Calculated properties

Task: estimate the vdW-DF3-opt2 result for CaAu2Ge2 [No. 139].
Answer: near-Fermi-level density of states (DOS, window half-width ≈ 0.4 eV) 0.324 states/eV per atom